Calculated properties

TaW₂MoP₄ (No. 156), Hf_W defect (site 1 of 2), 1 out of 8 / DFT-HSE06 / energy of substitution: -1.8 eV
YIrSi₃ (No. 107), Ga_Si defect (5-fold site), 1 out of 15 / DFT-r2SCAN / energy of substitution: 0.2 eV
Ta₂Pt₉Al (No. 123), Nb_Ta defect, 1 out of 4 / DFT-PBEsol / energy of substitution: 0.2 eV
Ca₂MgRuO₆ (No. 12), Sr_Mg defect, 1 out of 4 / r2SCAN+rVV10 (remark: doubtful: it includes the strain energy of another functional's geometry) / energy of substitution: 1.6 eV
cubic strontium titanate, Ir_Sr defect, 1 out of 8 / BLYP (remark: doubtful: it includes the strain energy of another functional's geometry) / energy of substitution: 11.1 eV
TiPt5P (P4/mmm), Te substituting for P, 1 in 4 / DFT-r2SCAN / energy of substitution: 2.6 eV
CsLi₂H₆N₃ (No. 63), P_N defect (5-fold site), 1 out of 12 / DFT-r2SCAN / energy of substitution: 0.8 eV
Nb₆Al₇ (No. 166), Hg_Al defect (6-fold site), 1 out of 28 / MACE-MPA-0 (machine-learned potential) / energy of substitution: 0.9 eV
Co₃Si₇ (No. 229), Ge_Si defect (4-fold site), 1 out of 28 / DFT-PBEsol / energy of substitution: 0.4 eV
Lu₄Zr₃O₁₂ (No. 2), Sc_Zr defect (site 2 of 2), 1 out of 6 / DFT-r2SCAN / energy of substitution: 2.7 eV
cubic CdO2 (Pa-3), F substituting for O, 1 in 16 / SevenNet-0 (machine-learned potential) / energy of substitution: -2.1 eV
CrCo₂Ga (No. 225), Si_Ga defect, 1 out of 8 / DFT-r2SCAN / energy of substitution: -1.2 eV